At the HSE level, the $\mathrm{Sn_{Hf}}$–$\mathrm{O_{i}}$ complex in monoclinic HfO$_2$ (P2$_1$/c) (charge +1, spin 1/2, about C1 symmetry, nucleus: O with 1 O at 1.37 Å, 2 Hf at 2.16 to 2.26 Å and 1 Sn at 2.40 Å, 1.37 Å from the atom with the most spin) shows a p contribution to the site's PAW-sphere spin magnetisation of 0.126 electrons.